First-principles data

We ran r2SCAN meta-GGA on an O atom (bonded to 3 Ga; 2.72 Å from the defect) at an O vacancy holding two H (charge +2; as one H on metal and a hydroxyl; the missing O was bonded to 1 Ga and 3 Zn; nearest metals Zn at 1.8 Å, Zn at 1.9 Å, Ga at 2.2 Å, Zn at 2.9 Å and Ga at 3.3 Å) in amorphous In-Ga-Zn-O (In:Ga:Zn = 1:3:2) (remark: not checked against measurements; a learned potential made the glass; without the cell's charged background, about 0.2 eV higher per unit of positive charge; with the core hole its sign may differ) and found that its initial-state ΔBE(O 1s) vs. the O mean in the defect-free film is 0.22 eV and its initial-state O 1s core-level binding energy shift relative to the same atom in the defect-free structure is 0.57 eV. When the reaction Y* + 3 F* + H2(g) → Y vacancy + YHF2(g) + HF(g) at a top Y atom (originally bonded to 3 O and 3 F) on fluorinated bixbyite Y2O3(111), with 3.1 F per nm² (1.94 nm² cell) is calculated with HSE06-D3(BJ)//r2SCAN+rVV10 (remark: r2SCAN+rVV10 missed its lab check on which materials etch), the energy change of the overall reaction per etched atom is 10.78 eV. We ran r2SCAN meta-GGA on amorphous Na₂Si₂O₅ with one added Mg atom (q = +2, mean over supercells) (remark: a learned potential made the glass) and found that its q_Bader(Mg) at the starting point of migration is 1.75 e, its total magnetisation at the starting point of the migration path is 0.0 μ_B, its nearest-neighbour distance of Mg in the initial state of migration is 1.90 Å and its network deformation energy of the glass in the initial configuration of the diffusion hop is 4.41 eV. When a single W adatom on Ta(100) is calculated with r2SCAN+rVV10, the nearest-neighbor Ta distance at the lowest-energy site is 2.58 Å, the vertical distance above the outermost atom of the clean surface, at the minimum-energy site is 1.49 Å, the Bader charge at the lowest-energy site is -0.91 e and the magnitude of the adatom's Hirshfeld magnetic moment (spin only) at the lowest-energy site is 0.00 μ_B. We ran r2SCAN with semicore states on an O atom (bonded to 3 In and 1 Zn at 2.08 to 2.30 Å) in amorphous In-Ga-Zn oxide (In:Ga:Zn = 5:1:6) (defect-free, quenched sample 5) (remark: such values missed their lab check; a learned potential made the glass) and found that its oxygen-17 quadrupolar coupling C_Q is 4.29 MHz. We ran PBEsol on rescaled r2SCAN geometries on a single N atom inserted into amorphous Ru₃₇Ta₃₇N₂₆ (average over simulation cells, zero-point energy not included) (remark: not checked against measurements; a learned potential made the glass) and found that its dissolution energy per atom from gaseous N₂ at the most stable site is -1.38 eV. When R3m InGaZnO₄ with 11.1% of the Zn atoms replaced by Sb (1.4×10²¹ cm⁻³) (periodically doped crystal, Ga and Zn segregated by layer, neutral dopants in a Cs configuration, cell held at the pristine r2SCAN size and shape, no spin-orbit interaction) is calculated with LAK on r2SCAN geometries (remark: the same calculation in HSE06 missed its lab check; another form is close in energy, and other methods may prefer it), the calculated energy gap change of the dopant-free host with an equal number of excess electrons in a homogeneous neutralizing background is 0.017 eV, the increase in the optical gap ΔEg,opt (undoped host, equal electron density in jellium) is 1.343 eV, the electron optical effective mass (undoped host, same electron concentration, jellium background) is 0.465 m₀ and the intraband plasma frequency of the pure host at equal electron doping with a homogeneous neutralizing background is 2.01 eV. When nitrogen substituting for oxygen near the interface of amorphous HfO₂ on amorphous In₂O₃ (in the amorphous In₂O₃, 0.6 Å away from interface 1) is calculated with HSE06 hybrid DFT (remark: one site in one model; one charge is only metastable; the glass itself may hold the carrier; includes a wider rearrangement of the stack; an unsure charge correction; this method missed its lab check), the defect level (+5/+4) above EV of a-In₂O₃ is 2.48 eV and the defect level (+5/+2) above EV of a-In₂O₃ is 2.25 eV. We ran binary-encounter-Bethe (BEB) theory on G0W0 levels//ωB97X-D3(BJ) on gaseous Si(allyl)(OMe)3 (name: (allyl)trimethoxysilane) (remark: not checked against measurements) and found that its total electron-impact ionization cross section Q_ion(10 eV) is 0.0933 Å², its total electron-impact ionization cross section Q_ion(12 eV) is 0.678 Å², its total electron-impact ionization cross section Q_ion(15 eV) is 2.80 Å², its total electron-impact ionization cross section Q_ion(20 eV) is 8.02 Å², its total electron-impact ionization cross section Q_ion(30 eV) is 16.1 Å² and its total electron-impact ionization cross section Q_ion(50 eV) is 23.2 Å². We ran HSE06 hybrid DFT on an O vacancy holding one H (charge 0; as H on metal; the missing O was bonded to 2 Ga and 1 Zn; nearest metals Zn at 1.6 Å, Ga at 2.0 Å, Ga at 2.6 Å, Ga at 3.2 Å and Zn at 3.2 Å) in amorphous Ga-Zn oxide (Ga:Zn = 1:2) (remark: not checked against measurements; a learned potential made the glass; it may ionize in a larger cell) and found that its E(q) − [E(q+1) + E(q−1)]/2 (positive means charge state q is never stable) is 1.12 eV. We ran HSE06-D3(BJ)//r2SCAN+rVV10 on the reaction SnCl4(g) + H* → SnCl3* + HCl(g) (exchange with a surface group; the two bonds swap partners) at a surface Sn atom next to Ge on Ge(001)-(2×1):H (2.56 nm² slab cell) (remark: not checked against measurements) and found that its pre-reaction adsorption energy, negative when bound is -0.62 eV, its energy of reaction between isolated reactants and isolated products is -0.96 eV, its product-complex energy relative to the separated reactants (products adsorbed, not yet desorbed) is -1.14 eV and its ΔE_des of the gaseous product is 0.19 eV. When NbN (niobium nitride) in Fm-3m (compressive loading in the [111] direction, uniaxial stress state) is calculated with RPBE (remark: not checked against measurements; in r2SCAN the structure is unstable, or nearly so, even before it's strained; earlier instabilities weren't tested), the ideal compressive strength (first maximum of the true stress) is 35.7 GPa and the engineering compression strain ε_peak corresponding to the peak stress is 18 %. We ran r2SCAN on r2SCAN+rVV10 geometries on the adsorbed product of the step Ru(EtCp)2 → Ru(EtCp)* + EtCp* on bare Ir(111) (coverage 0.98 per nm²) (remark: the product may have lower forms) and found that its WF after adsorption is 3.80 eV. We ran r2SCAN with semicore states on an In atom (bonded to 6 O at 2.14 to 2.42 Å) in amorphous indium-zinc oxide (2:1 In:Zn) (quenched structure 8, no defects) (remark: such values missed their lab check, which had only other elements; a learned potential made the glass) and found that its ¹¹⁵In quadrupolar coupling constant C_Q is 236 MHz. We ran ωB97X-D3(BJ) on the reactant complex of the gas-phase protolysis IrClF5 + HCl → IrCl2F4 + HF (quartet) and found that its r_H–F (bond formed during the reaction) is 1.07 Å and its Mayer bond order of the H–F bond formed in the reaction is 0.57. When Al–N bond cleavage in AlCl₂(H₂O)-NH₂ (a cluster model of AlN) by HCl in aqueous solution (via initial addition of the incoming ligand to the metal, 1 M etchant as a preformed complex, 3 added explicit waters) is calculated with PBE0-D3(BJ)/SMD//B3LYP-D4 (remark: this method missed its lab check; the change with temperature is unreliable; the metal has fewer neighbors than in many solids, so may react far more easily than its film; the metal may hold too few waters; ωB97M-V's barriers on metals are below measured ones), the log10 of the reaction rate per bond in 1/s from the Eyring equation at 80 °C with the preassociated etchant complex at 1 M is 0.4. When bulk CdTe (F-43m) in which 1.56% of the cadmium sites are occupied by indium (impurity density 2.3×10²⁰ cm⁻³) (non-SOC calculation, ordered array of charge-neutral dopants, undoped r2SCAN+rVV10 cell parameters) is calculated with r2SCAN meta-GGA (remark: not checked against measurements), the rigid-band EF − E_CBM of the pure host at equal electron concentration is 0.777 eV and the N(EF) of the undoped host with rigid bands filled to the same electron concentration is 7.1e+20 per eV per cm³. When a Zn atom (bonded to 4 O at 1.90 to 2.12 Å) in amorphous gallium-zinc oxide (1:5 Ga:Zn) (quenched structure 5, no defects) is calculated with r2SCAN with semicore states (remark: such values missed their lab check; a learned potential made the glass), the ⁶⁷Zn NMR quadrupolar coupling parameter C_Q is 23.9 MHz. When a fluorine–iron defect pair (F_N–Fe_Ga) in GaN (gallium nitride) (charge +2, spin 5/2, about Cs symmetry, nucleus: N with 1 Fe at 1.91 Å and 3 Ga at 1.95 to 1.97 Å, 1.91 Å from the atom with the most spin, mean of 2 alike) is calculated with HSE06 hybrid DFT, the isotropic part of the nitrogen-14 hyperfine tensor is 4.28 MHz, the dipolar hyperfine coupling T of ¹⁴N (A∥ = A_iso + 2T) is 1.00 MHz, the CQ(¹⁴N) is -0.68 MHz, the EFG asymmetry (Vxx − Vyy)/Vzz is 0.37, the Voronoi spin population of the atom is 0.197 electrons and the integrated s spin density inside the atomic PAW sphere is 0.009 electrons. We ran r2SCAN+rVV10 on a capacitor stack at 0 V (film: wurtzite Ga₀.₆₇Sc₀.₃₃N (0001), both electrodes: Hf (0001)) (thickness: 8 cation planes, alloy ordering: zigzag chains of the minority cation, electrodes: hcp Hf strained to the film, domain state: single) (remark: not checked against measurements; an interface reacted; rough, as the potential in the film isn't linear) and found that its electric displacement field at the center of the film is 119.0 μC/cm2. When Sr-doped polar orthorhombic HfO₂ (Pca2₁) with Sr on 6.25% of cation sites and charge-compensating vacancies on 3.12% of O sites ((001) thin film, in-plane biaxial strain 0%, one Hf₃₀Sr₂O₆₂ quasirandom supercell, homogeneous ferroelectric switching along the polar/spacer layer-exchange path) is calculated with DFT-LDA (remark: not checked against measurements), the ΔEsw (switching barrier) is 73.0 meV per formula unit, the ΔE between final and initial polarization states, E_final − E_initial, with dopants kept on their original sites is 57.6 meV per formula unit and the switched charge density along c divided by two (Ps) is 49.1 μC/cm2. We ran rev-vdW-DF2 on SnO (tin monoxide) in P4/nmm (litharge structure, in tension along [001], other stresses relaxed) and found that its true stress at 1% tensile strain is 0.28 GPa, its true stress at 2.5% tensile strain is 0.64 GPa, its true stress at 5% tensile strain is 1.08 GPa, its true stress at 7.5% tensile strain is 1.36 GPa, its true stress at 8.1% tensile strain is 1.43 GPa and its true stress at 8.8% tensile strain is 1.48 GPa. We ran r2SCAN meta-GGA on an O vacancy near the interface of HfO2/SiO2 on Si(001) (model 2) (0.6 Å deep in a-SiO₂ beyond interface no. 3 (second interface of SiO₂ with HfO₂), 1 Hf and 1 Si around the site) (remark: one site in one model; one charge is only metastable; a nearby site is lower; a lower state of another sort isn't counted; the same calculation in HSE06 missed its lab check) and found that its E(+2/+1) − EV, with EV of Si is -0.36 eV and its E(+2/0) − EV, with EV of Si is -0.30 eV. We ran LAK on r2SCAN geometries on a Zn atom (bonded to 4 O; 3.90 Å from the defect) (the higher in coupling of 2 such) at an O vacancy (charge 0; the missing O was bonded to 1 Ga and 3 Zn; nearest metals Zn at 1.4 Å, Zn at 1.8 Å, Zn at 2.1 Å, Ga at 2.2 Å and Ga at 3.5 Å) in amorphous Ga-Zn oxide (Ga:Zn = 1:1) (remark: such values missed their lab check; a learned potential made the glass) and found that its ⁶⁷Zn NMR quadrupolar coupling parameter C_Q is 27.8 MHz.